First-principles data

BaAuP (space group P6₃/mmc, hexagonal), (101̄1)-oriented surface
functional: r2SCAN+rVV10
E_surf: 0.84 J m⁻²

ThPtGe3 (space group I4mm), (112) surface
functional: r2SCAN+rVV10
E_surf: 0.89 J m⁻²

ReAl₁₂ (space group Im3̄, cubic), (110)-oriented surface
functional: r²SCAN
E_surf: 1.17 J m⁻²

Heusler Ru₂TaGa (space group Fm3̄m, cubic), (331)-oriented surface
functional: r²SCAN
E_surf: 2.99 J m⁻²